Simulation summary

compound; space group; functional; mean on site force constant (Rb) [N/m]; mean on site force constant (Na) [N/m]; mean on site force constant (Ga) [N/m]; mean on site force constant (F) [N/m]
Rb2NaGaF6; Fm-3m; DFT (r2SCAN); 47; 62; 371; 105